Task: estimate the HSE06 ΔSCF on r2SCAN+rVV10 geometries result for a surface Ge atom (bonded to 3 Si, and to Mo of the adsorbate; level with the adsorbate-free surface's top heavy atom) beside reacted MoO2Cl2 (split into Cl2HMoO (with H from the slab, on Ge) and O (on Si)) on Si0.5Ge0.5(100)-2×1 with 1 ML of H (one on every dimer atom) (adsorbed at a surface density of 0.82 × 10¹⁴ per cm²) (remark: its lab check passed, but had no case like this; one random arrangement of the alloy; a 3p hole stands in for the 3d one; other products may be lower).
Answer: core-level Ge 3d5/2 binding energy (from the vacuum level of the adsorbate-free surface, calibrated to one measured line) 33.91 eV and core-level Ge 3d5/2 binding-energy shift (relative to the substrate's own line) 0.22 eV

Task: estimate the r2SCAN ΔSCF on r2SCAN+rVV10 geometries result for a surface Ge atom (bonded to 3 Ge, and to O of the adsorbate; 0.6 Å below the adsorbate-free surface's top heavy atom) beside intact adsorbed acetylacetone (enol) on clean Ge(100)-p(2×2) with buckled dimers (adsorbed at a surface density of 0.78 × 10¹⁴ per cm²) (remark: a 3p hole stands in for the 3d one).
Answer: core-level Ge 3d5/2 binding energy (from the vacuum level of the adsorbate-free surface, calibrated to one measured line) 34.16 eV, core-level Ge 3d5/2 binding-energy shift (relative to the substrate's own line) 0.36 eV, initial-state part of the Ge 3d5/2 shift (relative to the substrate's own line) 0.14 eV and final-state (screening) part of the Ge 3d5/2 shift (relative to the substrate's own line) 0.22 eV

Q: What does r2SCAN ΔSCF on r2SCAN+rVV10 geometries give for the fluorinated (110) face of rutile-phase GeO2 carrying 5.6 terminal and 5.6 bridging fluorine atoms per square nanometer (remark: its lab check passed, but had no case like this; a 3p hole stands in for the 3d one)?
A: The core-level Ge 3d5/2 binding energy (interior line, about 6 Å deep, from the vacuum level, calibrated to one measured line) is 39.77 eV.

Task: estimate the HSE06 ΔSCF on r2SCAN+rVV10 geometries result for a Ge atom (in Cl3Ge; bonded to 3 Cl, and to O of the surface) of reacted GeCl4 (split into Cl3Ge (on Al and O) and Cl (on Al)) on bare α-Al2O3(0001) (coverage 0.73 per nm²) (remark: its lab check passed, but had no case like this; a 3p hole stands in for the 3d one; other products may be lower; less sure, as electrons probably drifted into a level that the hole pulls down).
Answer: core-level Ge 3d5/2 binding energy (from the vacuum level of the adsorbate-free surface, calibrated to one measured line) 38.27 eV

Task: estimate the r2SCAN ΔSCF on r2SCAN+rVV10 geometries result for a Ge atom (bonded to 2 H, and to 3 Cu of the surface) of intact adsorbed GeH2 on bare Cu(111) slab (adsorbed at a surface density of 1.14 × 10¹⁴ per cm²) (remark: its lab check passed, but had no case like this; a 3p hole stands in for the 3d one; at best metastable, as a reacted form is lower).
Answer: core-level Ge 3d5/2 binding energy (from the Fermi level, calibrated to one measured line) 28.54 eV

Task: estimate the r2SCAN ΔSCF on r2SCAN+rVV10 geometries result for a Ge atom (bonded to 4 C) of gaseous tetraethylgermane (GeEt4) (single molecule in vacuum) (remark: a 3p hole stands in for the 3d one).
Answer: core-level Ge 3d5/2 binding energy (from the vacuum level, calibrated to one measured line) 34.90 eV, core-level Ge 3d5/2 binding-energy shift (relative to Ge bonded to 4 H in gaseous GeH4) -1.95 eV, initial-state part of the Ge 3d5/2 shift (relative to Ge bonded to 4 H in gaseous GeH4) -1.05 eV and final-state (screening) part of the Ge 3d5/2 shift (relative to Ge bonded to 4 H in gaseous GeH4) -0.90 eV